Compound; System; Theory; Remark; Result
reaction Pt(CH3)3(Cp)* → Pt(CH2)(CH3)2(Cp)* + H* on Si-terminated PtSi(011) (axes b < a < c); -; RPBE//rev-vdW-DF2; the reactant is unbound in this method, so this means little; activation barrier relative to the adsorbed reactant 1.34 eV
bond-breaking step that turns adsorbed SiF2I2 into adsorbed SiF2I plus iodine adatom on Ni/Si-terminated NiSi(111); -; RPBE//rev-vdW-DF2; the reactant is unbound in this method, so this means little; activation barrier relative to the adsorbed reactant 0.35 eV
the reaction CH3CH(CH3)NCHCNC(CH3)CH3* → CH3CH(CH3)NCHCNC(CH2)CH3* + H* on Si-terminated NiSi2(111); -; rev-vdW-DF2; this method missed its lab check; activation barrier relative to the adsorbed reactant 0.80 eV
reaction TaH3(cyclo[CCHCHCHCH])(Cp)* → TaH3(Cp)* + cyclo[CCHCHCHCH]* on Si-terminated TaSi2(10-12); -; rev-vdW-DF2; "this method missed its lab check; the barrier may be too low, as DFT didn't follow the whole path"; activation barrier relative to the adsorbed reactant 0.61 eV
C2H6* → C2H5* + H* on Rh(111); -; rev-vdW-DF2; this method missed its lab check; "activation barrier relative to the adsorbed reactant 0.57 eV; saddle-point energy with respect to the gaseous reactant 0.29 eV"
dissociation of adsorbed NH3 into adsorbed NH2 and H on CO-precovered Mo(110) (12.5 CO per nm²); slab area 1.12 × 10⁻¹⁴ cm² per cell; rev-vdW-DF2; this method missed its lab check on clean surfaces' barriers; "activation barrier relative to the adsorbed reactant 1.12 eV; coverage-induced shift of the transition-state energy from its clean-surface value, both relative to the gas phase 0.47 eV"
CHNH* → CNH* + H* on Ru(10-11); -; r2SCAN+rVV10//rev-vdW-DF2; the same calculation in rev-vdW-DF2 missed its lab check; activation barrier relative to the adsorbed reactant 0.67 eV
the reaction SiF3* → SiF2* + F* on Ni-terminated δ-Ni2Si(100) (axes b < a < c); -; RPBE//rev-vdW-DF2; -; activation barrier relative to the adsorbed reactant 0.98 eV
the reaction Ru(CH3C(CH2)C(CH2)CH2)* → Ru* + CH3C(CH2)C(CH2)CH2* on Al-terminated RuAl(100); -; optB88-vdW//rev-vdW-DF2; "the same calculation in rev-vdW-DF2 missed its lab check; DFT didn't follow the whole path"; activation barrier relative to the adsorbed reactant 1.45 eV
bond-breaking step that turns adsorbed CH2NCHC into adsorbed CHNCHC plus hydrogen adatom on Co/Si-terminated CoSi(100); -; rev-vdW-DF2; this method missed its lab check; activation barrier relative to the adsorbed reactant 0.76 eV
N–Si bond cleavage in adsorbed SiN on Ir(211), leaving N* and Si*; -; RPBE//rev-vdW-DF2; -; activation barrier relative to the adsorbed reactant 0.70 eV
the reaction CH3CH(CH3)CH3* → CH3C(CH3)CH3* + H* on Si-terminated tetragonal WSi2(112); -; rev-vdW-DF2; this method missed its lab check; "activation barrier relative to the adsorbed reactant 1.35 eV; saddle-point energy with respect to the gaseous reactant 0.94 eV"